Compound; Space group; Method; Result
monoclinic Al2Bi3Cs3; P21/m, no. 11; r2SCAN+rVV10; "density of states effective mass for electrons 0.75 m₀; conduction band effective density of states Nc at 300 K 1.6e+19 cm⁻³; energy separation to the next conduction band 0.36 eV; hole mass 1.3 m₀; valence-band density-of-states effective mass 2.8 m₀; NV (300 K) 1.2e+20 cm⁻³"
KNaNpCl6; P-31c; r2SCAN+rVV10; "density of states effective mass for electrons 26 m₀; conduction band effective density of states Nc at 300 K 3.4e+21 cm⁻³; ΔE to next CB (same spin) 0.00 eV; spin splitting between the conduction band edges 0.47 eV; hole mass 39 m₀; valence-band density-of-states effective mass 17 m₀"